[hybrid DFT (HSE06)] 4H-silicon carbide, Ge-for-Si substitution neighboring a vanadium-for-Si substitution, 4H polytype, charge 0, spin 1/2, on the hexagonal site of Si and the quasi-cubic site of Si, about Cs symmetry, nucleus: Si with 4 C at 1.86 to 1.90 Å, 3.15 Å from the atom with the most spin, mean of 2 alike (remark: the isotropic part lacks core polarization): principal ²⁹Si hyperfine value (smallest in size) = -23.2 MHz, principal ²⁹Si hyperfine value (middle in size) = -23.5 MHz, principal ²⁹Si hyperfine value (largest in size) = -28.4 MHz
[HSE06 on r2SCAN+rVV10 geometries] Cd-substituted ZnS in the zinc blende structure, with a Cd cation site fraction of 50%, cell and ions relaxed to zero stress, single Zn24Cd24S48 SQS cell (remark: this method missed its lab check): calculated band gap (counting any defect levels) = 2.63 eV
[PBEsol ΔSCF on HSE06 geometries] Hf0.5Zr0.5O2/SiO2 (IL)/Si(001), O atom (bonded to 1 Si at 1.61 Å and 1 Zr at 1.98 Å with an angle of 145°; 4.9 Å from the defect's centre; 0.4 Å into the amorphous SiO2 from the SiO2/Hf0.5Zr0.5O2 interface nearest the channel's lower face) at interstitial H (charge -1; 2.2 Å into the amorphous SiO2 from the SiO2/Hf0.5Zr0.5O2 interface nearest the channel's lower face) in a stack (remark: atoms' shifts narrowly missed their lab check; one small model of the interface; without the defect, a final state kept from drawing electrons into an empty level): core-level O 1s binding-energy shift (relative to the same atom without the defect) = -0.14 eV, initial-state part of the O 1s shift (relative to the same atom without the defect) = -0.14 eV, final-state (screening) part of the O 1s shift (relative to the same atom without the defect) = 0.00 eV
[r2SCAN+rVV10] clean GaN(10-10) surface, N atom (bonded to N, and to N of the surface) of intact adsorbed N2O, adsorbate coverage of 1.01 per nm²: bond length N-N = 1.24 Å, bond length N-N (to the surface) = 1.45 Å, height above the adsorbate-free surface's top heavy atom = 1.3 Å
[DFT (r2SCAN)] Ni2Al3 (#164), Pd-for-Al substitution, most favorable crystallographically distinct site: Bader charge of Pd = -1.13 e, magnetic moment of Pd = 0 μB, relaxation volume = 1.4 Å³, shortest Pd-Ni distance = 2.54 Å, shortest Pd-Al distance = 2.60 Å
[DFT (PBEsol)] α-Al2O3(0001) (hydroxylated, bridging OH: 15.3 nm⁻²), band of the O-H stretch of hydrogen-bonded OH bonded to two Al and Zn (the higher in wavenumber of 2 such; one mode per cell) at the reacting site after the step O-SiMe3* + ZnEt2 → O-ZnEt* + SiMe3Et (earlier: SiMe3(NMe2) binds at O-H and loses NMe2 as HNMe2), slab model with a cell area of 1.4 nm² (remark: such values missed their lab check in r2SCAN+rVV10; another conformer than in r2SCAN+rVV10; the product may have lower forms): harmonic wavenumber = 3393 cm-1
[DFT (r2SCAN)] molybdenum phosphide (MoP) (#187), free-standing wire, 1.91 nm across and running along [2-1-10],, longitudinal transport at 300 K, one 64-atom Mo32P32 unit per period (remark: not checked against measurements; magnetic here, unlike the bulk, perhaps spuriously): ballistic conductance (Fermi level shifted by -0.2 eV) = 14.8 G₀, ballistic conductance (Fermi level shifted by -0.1 eV) = 14.8 G₀, ballistic conductance (Fermi level shifted by +0.1 eV) = 16.4 G₀, ballistic conductance (Fermi level shifted by +0.2 eV) = 16.2 G₀
[r2SCAN with HSE06 band edges] orthorhombic perovskite PZO (#55), Li interstitial, best-case growth conditions for incorporation, μ_Li = -2.02 eV with the elemental standard state as zero (remark: a lower state may be missing; not checked against measurements): formation energy with Fermi level at valence band top (charge +1) = -1.36 eV, formation energy with Fermi level in mid gap = 0.57 eV
[optB88-vdW//rev-vdW-DF2] H transfer to the surface (SiH2I2* → SiHI2* + H*) on the Si-terminated TaSi2(10-12) slab with a preadsorbed Ta layer of 17.7 atoms nm⁻², periodic surface cell of 1.53 square nanometres (remark: the same calculation in rev-vdW-DF2 missed its lab check on clean surfaces' barriers; the layer has a lower arrangement that the search missed; the surface itself rearranges; only an estimate, as no saddle converged; a reactant or product has no intact minimum; the clean surface's value is doubtful; it binds differently on the clean surface): energy of the transition state less that on the clean surface, both relative to the gas = 0.19 eV
[ωB97M-V/SMD//B3LYP-D4] the third intermediate in the aqueous cleavage of the Si-N bond of SiF3-NHSiF3 (a cluster model of silicon nitride) by water (helped by H3PO4), 3 further explicit waters, etchant at 1 mol/L, associative path; at this point: adduct: Si-N Wiberg bond order (bond to the leaving group) = 0.41, intrinsic atomic orbital charge on the central Si = 1.95 e, intrinsic atomic orbital charge on the leaving N = -0.98 e
[DFT (PBEsol)] layered hexagonal (held flat) ZnO with Ca on 25% of the cation sites, clamped to the wurtzite phase's (0001) plane at +1% biaxial strain, one quasi-random Zn36Ca12O48 cell (remark: the same calculation in HSE06 missed its lab check): calculated band gap (counting any defect levels) = 1.68 eV
[HISS] monoclinic zirconium dioxide (#14), N-for-O substitution, O site in a shell of 3 Zr, mean radius 2.09 Å, charge states 0 and -1 with net moments of 1 μB and 0 μB respectively, the -1 state being metastable (remark: one charge is never the lowest (negative U); such values missed their lab check): vertical emission energy if radiative (electron capture at charge 0) = 2.13 eV, vertical photoionization energy (electron release from charge -1) = 4.67 eV
[rev-vdW-DF2] the reaction Ir(chd)* → Ir* + chd* on Ir(100), chd: 1,3-cyclohexadiene (remark: the barrier may be too low, as DFT didn't follow the whole path; the saddle is mainly another motion than the bond's breaking): Ir-C distance in the transition state (breaking bond) = 3.75 Å, magnitude of the transition state's imaginary frequency (rigid slab) = 68 cm-1, net Bader charge on the adsorbate in the transition state = -0.12 e, zero-point correction to the forward barrier = -0.14 eV
[r2SCAN+rVV10] Ti-doped polar orthorhombic HfO2 (Pca2₁) with Ti on 6.25% of cation sites, in-plane cell vectors of the polar phase's (001) plane scaled by +2% biaxial strain, own orientation of lowest energy, one special quasi-random Hf30Ti2O64 cell: volume per cation site = 33.61 Å³, mean in-plane stress (positive if tensile) = 5.6 GPa
[PBE0-D3(BJ)//ωB97X-D3(BJ)] the gas-phase insertion SiBr4 + GeH2 → GeH2BrSiBr3: reaction enthalpy at 298 K = -191.1 kJ/mol
[r2SCAN+rVV10] bare ruthenium (0001) substrate, band of the rock of CH2 bonded to C and Ru (mixed with the skeletal bend at CH bonded to two C, Pt and Ru; Ru-C stretch of CH bonded to two C, Pt and Ru; the lower in wavenumber of 2 such; one mode per cell) at the reacting site after the step Pt(MeCp)Me3 → C9H15Pt* + H* (Pt(MeCp)Me3 dissociates at a C-H bond of the ring's methyl), slab model with a cell area of 1.0 nm² (remark: not checked against measurements; the product may have lower forms): infrared intensity (per cell, field normal to the surface) = 0.0 km/mol
[DFT (PBEsol)] Mn_3 on α-cristobalite SiO2(101) with 4.9 F/nm², lowest-energy isomer identified, without surface reaction (remark: the same calculation in r2SCAN+rVV10 missed its lab check): binding energy per atom against isolated adatoms (positive if bound) = 1.29 eV, binding energy per atom against free atoms (positive if bound) = 1.35 eV
[TASK] single O vacancy near where Al2O3 meets the As-terminated (001) face of In0.5Ga0.5As, d = 1.8 Å from interface 1 (upper As-terminated In0.5Ga0.5As(001)/a-Al2O3 interface) into amorphous Al2O3, coordinated by 4 Al (remark: one site in one model; one charge is only metastable; the same calculation in HSE06 missed its lab check): transition level above valence band of In0.5Ga0.5As (0/-1) = 1.14 eV, transition level above valence band of In0.5Ga0.5As (0/-2) = 1.10 eV, transition level above valence band of In0.5Ga0.5As (-1/-2) = 1.05 eV
[DLPNO-CCSD(T)/CBS//B3LYP-D4 plus ωB97M-V/SMD solvation] Si-Si bond oxidation in an aqueous medium with HO2⁻ as the oxidant (silicon represented by a SiH2(SiH3)-SiH3 cluster), microsolvated by 4 additional H2O, c(etchant) = 1 mol/L, oxidation in multiple steps (remark: this method missed its lab check): Gibbs energy barrier at 25 °C (largest rise from the reactants or any minimum reached first) = 43.7 kJ/mol, log10 of the Eyring rate per bond in s⁻¹ (25 °C, 1 mol/L of etchant) = 5.1
[PBEsol on HSE06 geometries] wurtzite ZnO (P63mc), Cu on Zn's site next to Mg on Zn's site, charge +1, spin 1, about C1 symmetry, nucleus: O with 1 Cu at 1.90 Å and 3 Zn at 2.04 to 2.05 Å, 1.9 Å from the atom with the most spin: isotropic ¹⁷O hyperfine coupling a = -14.3 MHz, axial ¹⁷O hyperfine coupling b (A∥ = a + 2b) = -13.2 MHz, quadrupole coupling eQVzz/h of ¹⁷O = -3.17 MHz, net spin on the atom (in its Voronoi cell) = 0.204 electrons
[r2SCAN+rVV10] isolated slab of 6 cation layers cut parallel to the (100) plane of β-Ga2O3 (space group C2/m), indexed on a 12.2 × 3.0 × 5.8 Å cell, 2×1 cell, bare, doped with 2 N for O and 1 O vacancy per 35 Å² cell, dopants in the middle layers (remark: not checked against measurements): mean change on doping in the bond vectors of cation layer 1 (counted from the surface, mean of both faces) = 0.03 Å, mean change on doping in the bond vectors of cation layer 2 (counted from the surface, mean of both faces) = 0.08 Å, mean change on doping in the bond vectors of cation layer 3 (counted from the surface, mean of both faces) = 0.79 Å
[RPBE//rev-vdW-DF2] Al(CH3)2Cl adsorbed on Al/Co-terminated CoAl(110) precovered with 6.6 CH3 per nm², 0.91 nm² cell (remark: the same calculation in rev-vdW-DF2 missed its lab check on clean surfaces; the layer rearranges into a higher form than its reference, and a lower one may exist; an adsorbed state may be short-lived): adsorption energy (negative if bound) = 1.20 eV
[optB86b-vdW on r2SCAN geometries] ScAl (#221), Zr diffusing by the vacancy mechanism, substitutional on the Sc site, paired with V_Sc (remark: not checked against measurements): solute-vacancy binding energy (positive if they attract) = 0.08 eV
[optB86b-vdW on r2SCAN geometries] diniobium nitride (Nb2N) (#162), Sn-for-Nb substitution, Δμ_i ≤ 0 and vacancy E_f ≥ 0 as the only bounds on the rich limits, no limits from other compounds (remark: not checked against measurements): solution energy (Nb-rich, Sn from bulk Sn) = 3.16 eV, solution energy (N-rich, Sn from bulk Sn) = 1.59 eV
[DD-r2SCAN] zinc blende gallium(III) arsenide, N interstitial, ground-state configuration in each charge state: lowest principal value of the elastic dipole (positive if it expands the crystal) (charge -1, Fermi level at the valence band top) = -0.5 eV, middle principal value of the elastic dipole (positive if it expands the crystal) (charge -1, Fermi level at the valence band top) = 4.2 eV, highest principal value of the elastic dipole (positive if it expands the crystal) (charge -1, Fermi level at the valence band top) = 11.4 eV
[hybrid DFT (HSE06)] a-ZrO2 on a-Al2O3, O atom (bonded to 4 Zr at 2.08 to 2.36 Å; 2.3 Å from the defect's centre; 5.9 Å into the amorphous ZrO2 from the interface) at an O vacancy (charge 0; 5.6 Å into the amorphous ZrO2 from the interface) in a stack (remark: one small model of the interface): intrinsic-atomic-orbital (IAO) charge of O (ground state) = -0.76 e
[rev-vdW-DF2] H adsorbed on Cu(100), least strongly bound atom of the H adlayer (15.4 nm⁻², 9 per cell), lowest-energy site, other adatoms remaining on the surface: height of H above the clean surface's top atoms = 0.67 Å, distance from H to the nearest Cu = 1.86 Å, distance from H to the nearest other H of the layer = 2.55 Å, Bader charge of H = -0.24 e
[r2SCAN+rVV10] single H adatom on monolayer MoTe2 (remark: the program warned about an electronic state; may depend on the cell and k-mesh): distance to the nearest Mo atom (at its lowest site) = 1.97 Å, height above the clean surface's outermost atom (at its lowest site) = -1.80 Å, Bader charge (at its lowest site) = -0.38 e, magnitude of its Hirshfeld spin moment (at its lowest site) = 0.00 μB
[r2SCAN with a full core hole] amorphous In-Ga-Zn oxide (In:Ga:Zn = 1:2:1), O atom (neighbours Ga at 1.85 Å (which has 5 O), Zn at 1.94 Å (4 O), In at 2.27 Å (5 O)), defect-free, quenched sample 6, 1 eV broadening, energy scale calibrated to ZnO's measured peak (remark: such values missed their lab check; a learned potential made the glass): onset of the O K-edge absorption (where the cross-section reaches 0.25 Mb) = 531.65 eV, centroid of the O K-edge absorption (over 528 to 548 eV) = 538.12 eV, peak energy of the O K-edge absorption (1st of 2 peaks) = 534.3 eV, peak energy of the O K-edge absorption (2nd of 2 peaks) = 536.0 eV
[optB88-vdW//rev-vdW-DF2] an adlayer of MoO2 on Mo(321), 1.11 nm² cell (remark: not checked against measurements; lies above a mixture of thinner and denser layers in rev-vdW-DF2): mean adsorption energy per adsorbate (negative if bound) (6.3 per nm²) = -6.90 eV
[rev-vdW-DF2] Hf(NH2)Cp2Cl2 adsorbed on Hf/N-terminated HfN(100) (remark: an adsorbate's ring lies on the surface, and has nearly left its metal): net Bader charge on the adsorbate = -2.00 e, work function change on adsorption (one adsorbate per 1.54 nm²) = 0.07 eV, highest harmonic wavenumber of the adsorbate = 3371 cm-1
[optB88-vdW//rev-vdW-DF2] surface step MoO2Br2* + SiI3* → MoO2Br* + SiBrI3* on the silicon-terminated (110) face of Mo5Si3 (remark: this method puts whole depositions too far uphill): reaction energy (each species adsorbed separately) = -0.39 eV